Calculated properties

Compound  Space group  System  Method  Remark  Isotropic component of the ¹⁷⁷Hf hyperfine tensor [MHz]  ¹⁷⁷Hf dipolar HFC A_dip (A∥ = A_iso + 2A_dip) [MHz]
monoclinic HfO2  P21/c  S on O's site next to a vacancy of O, charge -1, spin 1/2, on the O site with 3 Hf at a mean 2.08 Å and the O site with 3 Hf at a mean 2.08 Å, about C1 symmetry, nucleus: Hf with 7 O at 2.05 to 2.24 Å, 3.49 Å from the atom with the most spin  r²SCAN on HSE06 geometries  hardly checked against measurements for such a metal; this charge is never the stable one; the orbital term is left out, and may be large; the isotropic part lacks core polarization  10.9  -0.34